DFT results

Task: estimate the r2SCAN+rVV10 result for an Al(111) coating on ruthenium diboride-type OsB₂(110) (remark: this method failed its lab check).
Answer: work of separation W_sep 2.69 J/m2, work of adhesion (capped at twice the metal surface energy) 2.06 J/m2 and contact angle 0 °